First-principles data

U3Fe2PtGa3 [No. 174] by LDA (remark: doubtful) => formation energy referenced to the P-62m phases of UPtGa and UFeGa -2.781 meV per atom